formula	method	interface energy [J/m²]
6H-SiC(000-1) with a Nb overlayer	r²SCAN	0.61
LaNi5 on GaN(000-1)	r²SCAN	0.98
α-Ga₂O₃(0001) with a FeZn₁₃ overlayer	r²SCAN	1.01
InP(110) with a Sn overlayer	r²SCAN	0.44
AlGaN₂(10-10) with a BaSi overlayer	r²SCAN	1.00
InAlAs₂(110) with a V₂Ga₅ overlayer	r²SCAN	0.98
Ge(110) with a ScCu₂Ga overlayer	r²SCAN	0.15
Ta2C on Ge(110)	r²SCAN	1.30
InAlP₂(001) with a PtGe₂ overlayer	r²SCAN	0.77
IrSn2 on O-terminated diamond(001)	r²SCAN	-0.89
GaN(000-1) with a ScPt₃ overlayer	r²SCAN	1.41
InGaAs₂(001) with a ScCu₂Ga overlayer	r²SCAN	-0.15
GaAs(001) with a V₃Si overlayer	r²SCAN	0.60
ErGa2 on AlN(000-1)	r²SCAN	1.63
GaN(000-1) with a TiTe overlayer	r²SCAN	-0.51
BP(001) with a Ru overlayer	r²SCAN	1.25
Si(110) with a Mg₃La overlayer	r²SCAN	-0.62
Cr3Si on Si(111)	r²SCAN	1.51
Ge(111) with a TiAl₃ overlayer	r²SCAN	0.87
Si(001) with a ScNiSi overlayer	r²SCAN	0.90
MoAl5 on AlAs(001)	r²SCAN	1.28
InP(110) with a WGe₂ overlayer	r²SCAN	1.23
diamond(110) with a Sr overlayer	r²SCAN	3.68
Si(001) with a WSi₂ overlayer	r²SCAN	1.71